Crystal; Symmetry; Case; Method; Remark; Result
clean MgO(100) surface; -; ordered monolayer of the carboxylic acid C11H5F17O2 (R-COOH → RCOO* + H*, R = 1H,1H,2H,2H-perfluorodecyl, H* on a surface anion), 3.25 molecules per square nanometre, with 2 in the computational cell; r2SCAN+rVV10 on rev-vdW-DF2 geometries; not checked against measurements; ΔE_rxn per molecule (vs uncoated surface + gas, negative if favourable) -2.41 eV
monoclinic HfO₂; P2₁/c, no. 14; Zr substituting for Hf paired with La substituting for Hf, charge +1, spin 1, about C1 symmetry, nucleus: O with 2 Hf at 2.05 to 2.11 Å, 1 O at 2.10 Å and 1 La at 2.34 Å, 3.36 Å from the atom with the most spin; HSE; -; p-orbital spin population in the atom's PAW sphere 0.428 electrons
elementary step *SiH₂Cl₂ → *SiHCl₂ + *H on Si-terminated C54-TiSi₂(111) in the presence of 10.3 preadsorbed CH₃ per nm²; -; 1.36 nm² of surface per periodic cell; r2SCAN+rVV10//rev-vdW-DF2; "the same calculation in rev-vdW-DF2 missed its lab check on clean surfaces' barriers; the layer has a lower arrangement that the search missed; the surface itself rearranges; counts from the reactant's rearranged layer; may include a further rebuilding of the surface; the barrier may be too low, as DFT didn't follow the whole path"; Ea,app (from the gas-phase reactant) 1.65 eV
hydroxylated (101) face of α-cristobalite SiO₂ with 4.9 OH nm⁻² present as single silanols; -; "band of the Si-O stretch of O bonded to Si and Sn (mixed with the Sn-O stretch of O bonded to Si and Sn; one mode per cell) at the reacting site before the step Sn-O-H* + HfCl4 → Sn-O-HfCl3* + HCl (earlier: SnCl4 binds at O-H and loses Cl as HCl, then H2O replaces the grafted group's Cl with OH, releasing HCl (three times)), cell covering 1.6 square nanometres"; r2SCAN+rVV10; such values missed their lab check in r2SCAN+rVV10; "harmonic normal-mode frequency 1054 cm⁻¹; harmonic wavenumber ν̃ of the deuterated analogue (D instead of H) 1049 cm⁻¹"
step HF* → F* + H* on the Al-terminated Al₃Ti(110) surface with a F precoverage of 15.0 nm⁻²; -; 1.4 nm² of surface per periodic cell; harmonic transition-state theory on r2SCAN+rVV10//rev-vdW-DF2; "the same calculation in rev-vdW-DF2 missed its lab check on clean surfaces' barriers; the surface itself rearranges; the layer rearranges into a higher form than its reference, and a lower one may exist; an adsorbed state may be short-lived; the layer has a lower arrangement that the search missed; the barrier may be too high, as the path starts above the reactants' lowest state; counts from the reactant's rearranged layer; the top may be too high, as its layer is in a higher form than the reactant's; may include a further rebuilding of the surface; a lower path, on which other bonds change too, may exist; the saddle is mainly another motion than the bond's breaking"; log10(k_rev/s⁻¹) at 300 °C, per site at unit coverages -18.3
amorphous phase of In-Ga-Zn-O with 1:2:1 cation stoichiometry; -; "Zn atom (bonded to 5 O; to 6 O without the defect; 2.65 Å from the defect) at an O vacancy (charge 0; the missing O was bonded to 2 Ga and 1 Zn; nearest metals Ga at 1.6 Å, Ga at 1.9 Å, Zn at 2.6 Å, Ga at 3.0 Å and Ga at 3.1 Å)"; r²SCAN; "such values missed their lab check; a learned potential made the glass"; "⁶⁷Zn quadrupolar coupling constant C_Q -16.1 MHz; electric-field-gradient (EFG) asymmetry η 0.27"
HfB₂; P6/mmm, no. 191; Znᵢ diffusion; PBEsol on r2SCAN geometries; "not checked against measurements; a lower path may be missing"; "energy barrier for migration parallel to [001] 3.31 eV; upper bound on the 3D migration barrier 3.32 eV; migration barrier for purely interstitial diffusion, without occupying a host lattice site 0.23 eV"
P21/c monoclinic phase of HfO₂ with Ca dopants on 3.12% of cation sites and Mo co-dopants on 3.12%; -; no applied stress, one SQS realization with cell contents Hf₃₀CaMoO₆₄; r²SCAN; not checked against measurements; relative energy (polar Pca2_1 phase = 0) -54.2 meV per formula unit
(2×2)-O_hcp/Ru(0001) at θ_O = 0.25; -; O atom (bonded to S, and to Ru of the surface) of intact adsorbed SOCl2, adsorbate coverage of 0.99 per nm²; RPBE ΔSCF on r2SCAN+rVV10 geometries; "not checked against measurements; at best metastable, as a reacted form is lower"; O 1s binding energy shift relative to O bonded to S in gas-phase SOCl₂ (work function of the adsorbate-free surface added) -2.28 eV
bare Al(111); -; ordered monolayer of the amine C18H39N (R-NH2 → RNH2*, R = octadecyl), 4.15 molecules per nm², 2 per cell; optB88-vdW on rev-vdW-DF2 geometries; "not checked against measurements; a thicker slab binds a little more weakly"; ΔE_rxn per molecule (vs uncoated surface + gas, negative if favourable) -2.73 eV
reaction SiH3CH3* → CH3* + SiH3* on Si-terminated IrSi(011) (axes b < a < c) precovered with 7.6 Si per nm²; -; 1.57 nm² of surface per periodic cell; rev-vdW-DF2; "this method missed its lab check on clean surfaces' barriers; the surface itself rearranges; it binds differently on the clean surface"; change in transition-state energy from the clean surface, with both energies relative to the gas 0.03 eV
amorphous phase of In-Ga-Zn-O with 3:1:1 cation stoichiometry; -; "In atom (bonded to 4 O and 1 H; to 5 O without the defect; 1.99 Å from the defect) at an O vacancy holding one H (charge +1; as H on metal; the missing O was bonded to 2 In and 1 Ga; nearest metals Ga at 1.8 Å, In at 2.1 Å, In at 2.6 Å, In at 3.2 Å and In at 3.7 Å)"; LAK on r2SCAN geometries; "such values missed their lab check, which had only other elements; a learned potential made the glass"; ¹¹⁵In quadrupolar coupling constant C_Q -290 MHz
(0001)-oriented GaN with OH (θ = 0.75) and H₂O (θ = 0.25) preadsorbed on separate top Ga atoms, plus HCl adsorbed at an areal density of 1.9 × 10¹⁴ cm⁻²; -; reaction HCl(g) → HCl(surface, split or whole), simulation cell with a 1.05 nm² cross-section parallel to the surface; r2SCAN+rVV10; "not checked against measurements; a rebuilt layer, which a real surface needn't reach; the polar slab has an unscreened field; the starting surface has a lower form"; "coverage-averaged reaction energy, 0 → this coverage -1.87 eV; mean energy change of the reaction on going from 1.0 nm⁻² to this coverage -2.09 eV"
O interstitial near the HfO₂–Si(001) interface; -; 0.5 Å into the Si from interface 2, the lower (001) face of Si against HfO2, bonded to 2 Si at charge 0, Fermi level at the VBM of Si, against O2 molecules; HISS; "one site in one model; not checked against measurements"; formation energy, charge state 0 -4.29 eV
the reaction W(CO)6(g) + 18 H2(g) → W(s) + 6 CH4(g) + 6 H2O(g); -; -; rev-vdW-DF2; this method missed its lab check, putting depositions too far uphill; "reaction energy (electronic) -11.55 eV; reaction free energy ΔG(T = 200 °C, pi = 1 bar for each gas) -4.96 eV; reaction free energy ΔG(T = 300 °C, pi = 1 bar for each gas) -4.21 eV; reaction free energy ΔG(T = 400 °C, pi = 1 bar for each gas) -3.39 eV"
Ge; Fd-3m, no. 227; ordered alloy with beryllium at a site fraction x = 1/16 on the germanium sublattice, R3m Ge₁₅Be cell, zero net charge, [111] tensile loading, transverse and shear stresses relaxed; GGA-PBEsol; -; "σ_true at 1% tensile strain 1.12 GPa; σ_true at 2.5% tensile strain 2.68 GPa; σ_true at 5% tensile strain 4.93 GPa; σ_true at 7.5% tensile strain 7.24 GPa; σ_true at 10% tensile strain 9.54 GPa; σ_true at 12.5% tensile strain 11.4 GPa"
a shorted capacitor of polar (Pca21) Hf0.5Zr0.5O2 (111) between Ru(0001) electrodes; -; 6 cation planes thick, ordered alloy, hcp Ru strained to fit the film, abrupt single-domain model, polarization counted from cubic fluorite, with Zr in place of all the outermost cations at its top interface, polarized toward the top interface, at the interface that the polarization points away from; r2SCAN+rVV10; not checked against measurements; "surface density of contacts between the film's Hf and the electrode's Ru 15.5 per nm²; smallest interatomic separation between film-side Hf and electrode-side Ru 3.00 Å; mean contact distance d(Hf_film–Ru_electrode) 3.43 Å"
a-In-Zn-O (cation ratio In:Zn = 1:2); -; "Zn atom (bonded to 4 O; 3.55 Å from the defect) at an O vacancy (charge +2; the missing O was bonded to 1 In and 3 Zn; nearest metals Zn at 2.5 Å, In at 2.8 Å, Zn at 2.9 Å, Zn at 3.0 Å and Zn at 3.1 Å)"; r²SCAN; "such values missed their lab check; a learned potential made the glass; the sign means little, as η is near 1"; "⁶⁷Zn quadrupolar coupling constant C_Q 17.1 MHz; electric-field-gradient (EFG) asymmetry η 0.96"
the reaction Ir(MeCp)(cod)* → Ir(cyclo[CCH2CH2CHCHCH2CH2CH])(MeCp)* + H* on Ir(111) precovered with 5.0 O per nm²; -; 1.61 nm² cell, cod: 1,5-cyclooctadiene; harmonic transition-state theory on optB88-vdW//rev-vdW-DF2; "the same calculation in rev-vdW-DF2 missed its lab check on clean surfaces' barriers; any barrier to entering the layer is left out"; log10(sr) at 300 °C, with sr the reactive sticking coefficient without blocking by the layer 0.0
V₂N; P-31m, no. 162; vacancy-mediated Ca diffusion, replacing vanadium, with a vanadium-site vacancy as its partner; optB86b-vdW on r2SCAN geometries; not checked against measurements; solute–vacancy binding energy (positive = attractive) 1.35 eV
monoclinic ZrO₂; P2₁/c, no. 14; Pd substituting for Zr, net spin moment: 2 μB for charge +2, 1 μB for charge +1, metastable defect configuration for charge +2; DD-r2SCAN + one-dimensional multiphonon theory with HSE06 coupling; "the same atoms are lower as another defect; the host also self-traps holes; from an extrapolated curve; such values missed their lab check badly, and real capture can be far faster"; direct non-radiative multiphonon capture cross-section for holes at 300 K, defect initially in charge state +1 1e-16 cm²
monoclinic As2Se3; P21/c; Bi on Se's site, on the 4e site with 2 As neighbours at a mean 2.45 Å; HSE; "spin-orbit coupling matters here, and is left out; not checked against measurements"; "(+/0) donor level above the valence band 0.63 eV; (+/0) donor level below the conduction band 1.41 eV; (0/−) acceptor level above the valence band 1.16 eV; (0/−) acceptor level below the conduction band 0.88 eV"
CH₃CH(CH₃)OH(ad) → CH₃CH(CH₃)O(ad) + H(ad) on Mo(110) with toluene precoverage 1.1 nm⁻²; -; 1.75 nm² of surface per periodic cell; r2SCAN+rVV10//rev-vdW-DF2; the same calculation in rev-vdW-DF2 missed its lab check on clean surfaces' barriers; activation energy (Ea) relative to the adsorbed reactant state 0.21 eV
beta-Ga2O3; C2/m; Ca on Ga's site next to interstitial Ga, in its lowest form at each charge; HSE; not checked against measurements; "formation energy relative to the unstrained crystal at -1.5% hydrostatic volume strain, defect charge 0 550 meV; formation energy relative to the unstrained crystal at +1.5% hydrostatic volume strain, defect charge 0 -542 meV; E_form(ε_biax = -2%) − E_form(ε_biax = 0), (001) plane, q = 0 1045 meV; E_form(ε_biax = +2%) − E_form(ε_biax = 0), (001) plane, q = 0 -1064 meV; ΔE^f (q = 0, σ ∥ [100], ε = -1%) 159 meV; ΔE^f (q = 0, σ ∥ [100], ε = +1%) -161 meV"
hafnon (HfSiO₄); -; Nb substituting for Si; r2SCAN with HSE06 band edges; this method missed its lab check on levels; "zero-phonon line for hole capture in charge state 0 4.84 eV; E_rel (h⁺ capture at q = 0) 1.12 eV; mean phonon energy Eph for capture of a hole by the 0 charge state 80 meV; lower bound on the electron–phonon coupling strength (Huang–Rhys S) for hole capture at defect charge 0 14.1; classical energy barrier for hole capture by multiphonon emission at charge 0 3.07 eV; PL FWHM (300 K, hole capture, initial charge 0) 0.74 eV"
a-Ga-Zn-O (cation ratio Ga:Zn = 5:1); -; Ga atom (bonded to 6 O at 1.89 to 2.19 Å) (the lower in coupling of 2 such), defect-free, melt-quenched sample 6; HSE06 on r2SCAN geometries; "such values missed their lab check; a learned potential made the glass"; ⁷¹Ga NMR quadrupolar coupling parameter C_Q -20.0 MHz
α-AlF₃, (11-20) surface; -; ligand transfer F* + B(CH3)3 → CH3* + BF(CH3)2, which hands CH3 to a top Al atom (originally bonded to 5 F), simulation cell with a 1.39 nm² cross-section parallel to the surface; r2SCAN+rVV10; not checked against measurements; "energy of the deepest minimum found relative to the separated reactants -1.01 eV; reaction energy from the strongest-bound state located to the separated products 1.24 eV"
bare Pt(111); -; "O atom (in C4H10AlO; bonded to C and Al, and to Pt of the surface) of the adsorbed product of the step AlMe2(OiPr) → AlMe(OiPr)* + Me*, coverage 0.94 per nm²"; r2SCAN ΔSCF on r2SCAN+rVV10 geometries; "not checked against measurements; the program warned about the relaxation's electronic state; the product may have lower forms"; "core-level O 1s binding-energy shift (relative to O bonded to C and Al in gaseous AlMe2(OiPr), after adding the adsorbate-free surface's work function) -0.50 eV; initial-state part of the O 1s shift (relative to O bonded to C and Al in gaseous AlMe2(OiPr), after adding the adsorbate-free surface's work function) 2.47 eV; final-state (screening) part of the O 1s shift (relative to O bonded to C and Al in gaseous AlMe2(OiPr), after adding the adsorbate-free surface's work function) -2.97 eV"
outward diffusion of H at the Si/Ti-terminated TiSi(210) surface; -; axes b < c < a, the most weakly bound atom of an adsorbed layer of 10.3 H atoms/nm² (10 per cell), with the others left on the surface, from its most stable site 2.15 to 4.3 Å deep to that up to 2.15 Å deep; RPBE on rescaled rev-vdW-DF2 geometries; "not checked against measurements; the saddle leads to a state with another adatom moved"; overall barrier height excluding zero-point energy 0.69 eV
V_O–2H complex near the o-Hf₀.₅Zr₀.₅O₂(100)/a-SiO₂ interface; -; 5.7 Å deep in a-SiO₂, measured from interface 1; HSE; "one site in one model; the passivant doesn't stay bonded at the defect"; "net spin moment, q = +3 1 μ_B; largest Hirshfeld atomic magnetic moment, on Si, in charge state +3 0.68 μ_B"
ZnInGaO4; R3m; Y on In's site, ordered model, neutral, 1e20 defects/cm³, 300 K, relaxation-time approximation; r2SCAN + T-matrix and Boltzmann transport; "this method missed its lab check; the real, disordered material conducts heat much less well"; Λph at 50% cumulative κph 150 nm
protonolysis reaction Ta(CH₃)₃Cl₂(g) + PH₃(g) → Ta(CH₃)₃(PH₂)Cl(g) + HCl(g); -; -; transition-state theory with Eckart tunneling on ωB97M-V//ωB97X-D3(BJ); this method missed its lab check on rates; "common logarithm of the high-pressure limiting rate coefficient in cm³ molecule⁻¹ s⁻¹ at 100 °C -34.2; common logarithm of the high-pressure limiting rate coefficient in cm³ molecule⁻¹ s⁻¹ at 200 °C -29.8; common logarithm of the high-pressure limiting rate coefficient in cm³ molecule⁻¹ s⁻¹ at 300 °C -26.8; common logarithm of the high-pressure limiting rate coefficient in cm³ molecule⁻¹ s⁻¹ at 400 °C -24.7"